First-principles data

Task: estimate the DFT (PBEsol) result for a neutral vacant In site (Va_{In}) (site 3 of 3) in trigonal ScIn3Al2N6 (space group P3m1) (36-atom supercell) (remark: doubtful).
Answer: net spin moment of the cell 3 μB and largest spin moment on one atom 0.511 μB

Task: estimate the MACE-MPA-0+D3(BJ) (machine-learned potential) result for a S atom occupying an O lattice site (S_{O}) (site 1 of 3) in orthorhombic ordered Hf0.25Ti0.75O2 (space group C222) (1-in-24 replacement).
Answer: substitution energy 4.0 eV

Task: estimate the DFT (PBE) result for a neutral Te vacancy (site 1 of 4) in a sheet of Sb4AsTe4Br (20-atom cell, from the pure elements) (remark: doubtful: it includes the strain energy of another functional's geometry).
Answer: formation energy 1.0 eV

Task: estimate the r2SCAN+SOC result for hexagonal MoAs (space group P63/mmc).
Answer: density of states within about 0.4 eV of the Fermi level 0.453 states/eV per atom

Task: estimate the DFT (LDA) result for monoclinic ordered Hf0.5Ti0.5IrSi2 (space group Pm).
Answer: density of states within about 0.4 eV of the Fermi level 0.510 states/eV per atom

Task: estimate the DFT (PBEsol) result for the tetragonal GaBi(100) surface (space group P4/nmm) (4.7-Å-thick slab).
Answer: density of states within about 0.2 eV of the Fermi level 0.294 states/eV per atom

Q: What does r2SCAN+D3(BJ) give for a 2D sheet of monoclinic ZrSn2S6 (space group C2/m) (thickness of 2 layers)?
A: The mean distance to the nearest neighbour is 2.560 Å, the height between the outermost atoms is 8.903 Å and the mean spacing of the layers is 5.964 Å.

Task: estimate the DFT (PBEsol) result for monoclinic ordered Ge0.5Si0.5O2 (space group C2).
Answer: lattice constant a 8.908 Å, lattice constant b 5.042 Å, lattice constant c 8.421 Å, density 2.893 g/cm³, mean distance to the nearest neighbour 1.675 Å and β of the conventional cell 90.89 °

Task: estimate the r2SCAN+D4 result for the wurtzite CdTe(10-10) surface (4.0-Å-thick slab).
Answer: surface energy 0.3 J/m2

Task: estimate the DFT (PBE) result for monoclinic InGaS3 (space group Cm) (remark: without LO-TO splitting).
Answer: highest zone-center phonon frequency 385 cm-1

Task: estimate the DFT (PBEsol) result for the orthorhombic VMoCo2Si2(100) surface (space group Pmn21) (5.3-Å-thick slab).
Answer: surface energy 3.3 J/m2

Task: estimate the DFT (PBE) result for the Ge(110) surface (film thickness: 4.0 Å, termination: H).
Answer: ionization energy 5.0 eV